Simulation summary

Within rev-vdW-DF2, the surface reaction CHCHCHCHC* + O* ⟶ CHCCHCHC* + OH* on the W(110) slab (remark: not checked against measurements) is found to have a ΔE of reaction with adsorbates at infinite separation of 0.44 eV. acac* + N₂H₄* → Hacac* + NH₂NH* on Rh(111) (Hacac: acetylacetone (enol), acac: acetylacetonate) was studied in optB88-vdW//rev-vdW-DF2 (remark: not checked against measurements), where its ΔE of reaction with adsorbates at infinite separation equals -0.24 eV.